First-principles data

amorphous InGaZnO4, O atom (bonded to 2 In and 1 Ga; 3.82 Å from the defect) at an O vacancy (charge 0; the missing O was bonded to 1 Ga and 2 Zn; nearest metals Ga at 1.5 Å, Zn at 1.5 Å, Zn at 2.2 Å, Ga at 3.2 Å and Ga at 3.6 Å) by r²SCAN (remark: such values missed their lab check; a learned potential made the glass) -> quadrupole coupling C_Q of ¹⁷O -4.75 MHz, field-gradient asymmetry η 0.71